DFT results

With r²SCAN+rVV10, we obtain for VSn2 (P6222) a net moment of 0.33 μB/atom.